First-principles data

r2SCAN predicts that V_O with 2 added H near the a-ZrO2/a-Al2O3 interface (at a depth of 0.1 Å in amorphous Al2O3 from interface 1) (remark: one site in one model; the same calculation in HSE06 missed its lab check) has a transition level above valence band of amorphous ZrO2 (+2/0) of 2.84 eV.